Computed values

Task: estimate the PBEsol result for orthorhombic perovskite BiInO3 (Pna21) ([010] axis strained uniaxially by +0.8%) (remark: doubtful).
Answer: reciprocal of the direction-averaged inverse hole effective mass 2.707 m0

Task: estimate the r²SCAN+D3(BJ) result for HfS3 (Cmcm).
Answer: reciprocal of the direction-averaged inverse hole effective mass 0.911 m0

Q: What does HLE17 give for CsRbO2 (C2/c) (constrained to the CsKO2 lattice)?
A: The reciprocal of the direction-averaged inverse hole effective mass is 5.131 m0.

Q: What does MS0 give for LiBSe2 (I-42d) ([001] axis strained uniaxially by -1%)?
A: The reciprocal of the direction-averaged inverse hole effective mass is 0.414 m0, the median optical excitation energy is 6.759 eV, the E(ε) − E(0) is 0.227 meV/atom and the uniaxial tensile stress (negative in compression) is -0.422 GPa.